When Cd on Hf's site in monoclinic HfO2 (space group P21/c) (charge -1, spin 1/2, about C1 symmetry, nucleus: O with 3 Hf at 2.07 to 2.15 Å, 2.39 Å from the atom with the most spin) is calculated with DD-PBE0 on HSE06 geometries (remark: this charge is never the stable one), the isotropic hyperfine interaction with the oxygen-17 nucleus is -30.5 MHz, the electron–nuclear dipolar coupling constant T for ¹⁷O (A∥ = A$_{iso}$ + 2T) is -31.7 MHz, the ¹⁷O quadrupole coupling constant is -2.61 MHz and the N↑ − N↓ in the atom's Voronoi cell is 0.189 electrons.